amorphous In-Zn oxide (In:Zn = 2:1), In atom (bonded to 5 O; 3.69 Å from the defect) at interstitial H (charge -1; as a hydroxyl; nearest metals In at 2.4 Å, In at 2.6 Å, Zn at 2.7 Å, Zn at 2.7 Å and In at 2.8 Å) / LAK on r²SCAN geometries (remark: such values missed their lab check, which had only other elements; a learned potential made the glass; it may ionize in a larger cell; metals trap two of the electrons, and in HSE06 such forms are almost never as stable as charge +1) / ¹¹⁵In C_Q: -155 MHz
amorphous In-Ga-O with In:Ga = 3:1, In atom (bonded to 5 O; 2.92 Å from the defect) at interstitial H (charge +1; as a hydroxyl; nearest metals Ga at 2.5 Å, In at 2.6 Å, In at 2.9 Å, In at 3.0 Å and In at 3.1 Å) / r2SCAN (remark: such values missed their lab check, which had only other elements; a learned potential made the glass) / ¹¹⁵In C_Q: 136 MHz / EFG asymmetry parameter η: 0.57
amorphous In-Zn-O with In:Zn = 1:1, In atom (bonded to 6 O; 3.41 Å from the defect) at interstitial H (charge -1; as a hydroxyl; nearest metals In at 2.6 Å, In at 2.7 Å, In at 3.2 Å, In at 3.2 Å and In at 3.4 Å) / r2SCAN (remark: such values missed their lab check, which had only other elements; a learned potential made the glass; it may ionize in a larger cell; metals trap two of the electrons, and in HSE06 such forms are almost never as stable as charge +1) / ¹¹⁵In C_Q: -87 MHz / EFG asymmetry parameter η: 0.51
amorphous In-Zn oxide (In:Zn = 5:1), In atom (bonded to 6 O; to 5 O without the defect; 3.12 Å from the defect) at interstitial H (charge -1; as a hydroxyl; nearest metals Zn at 2.4 Å, Zn at 2.4 Å, Zn at 2.5 Å, In at 2.5 Å and In at 3.1 Å) / HSE06 on r²SCAN geometries (remark: such values missed their lab check, which had only other elements; a learned potential made the glass; metals trap two of the electrons, and in HSE06 such forms are almost never as stable as charge +1; includes a lasting rearrangement of the glass) / ¹¹⁵In C_Q: -294 MHz
a-In–Ga–Zn–O with cation ratio In:Ga:Zn = 3:2:1, In atom (bonded to 5 O at 2.04 to 2.24 Å), melt-quench model no. 6, without defects / r²SCAN with semicore states (remark: such values missed their lab check, which had only other elements; a learned potential made the glass) / ¹¹⁵In C_Q: -297 MHz
amorphous In-Ga oxide (In:Ga = 2:1), In atom (bonded to 6 O at 2.05 to 2.32 Å), defect-free, quenched sample 5 / LAK on r²SCAN geometries (remark: such values missed their lab check, which had only other elements; a learned potential made the glass) / ¹¹⁵In C_Q: -257 MHz
In2O3 with an amorphous structure, In atom (bonded to 5 O; 2.73 Å from the defect) at interstitial H (charge -1; as a hydroxyl; nearest metals In at 2.5 Å, In at 2.6 Å, In at 2.6 Å, In at 2.7 Å and In at 3.0 Å) / r2SCAN (remark: such values missed their lab check, which had only other elements; a learned potential made the glass; it may ionize in a larger cell; metals trap two of the electrons, and in HSE06 such forms are almost never as stable as charge +1; includes a lasting rearrangement of the glass) / ¹¹⁵In C_Q: -208 MHz / EFG asymmetry parameter η: 0.77
amorphous In-Ga oxide (In:Ga = 1:2), In atom (bonded to 6 O; 3.99 Å from the defect) at interstitial H (charge +1; as a hydroxyl; nearest metals Ga at 2.2 Å, Ga at 2.4 Å, Ga at 2.7 Å, Ga at 2.7 Å and Ga at 2.8 Å) / HSE06 on r²SCAN geometries (remark: such values missed their lab check, which had only other elements; a learned potential made the glass; includes a lasting rearrangement of the glass) / ¹¹⁵In C_Q: -287 MHz
amorphous In-Ga-O with In:Ga = 1:1, In atom (bonded to 6 O at 2.10 to 2.24 Å), melt-quench model no. 8, without defects / LAK on r²SCAN geometries (remark: such values missed their lab check, which had only other elements; a learned potential made the glass) / ¹¹⁵In C_Q: -102 MHz